CuNiGe2O6 (space group P-1) | DFT-r2SCAN | magnetic moment per atom 0.00 Bohr magnetons per atom